Computed values

With PBEsol ΔSCF on r2SCAN+rVV10 geometries, we obtain for a surface Hf atom (bonded to 6 O, and to N of the adsorbate; 1.8 Å below the adsorbate-free surface's top heavy atom; one of 2 alike) beside reacted Zr(NMe2)4 (split into C6H18N3Zr (on Hf and O) and C2H7N (with H from the slab, with no bond to the surface)) on hydroxyl-covered monoclinic HfO₂(-111) with OH densities of 2.3 nm⁻² (terminal) and 2.3 nm⁻² (bridging) (surface coverage 0.76 nm⁻²) (remark: its lab check passed, but had no case like this; other products may be lower; less sure for a transition metal in a compound) a hafnium 4f7/2 core-electron binding energy shift (ΔCEBE) from the same level in the substrate of -0.07 eV.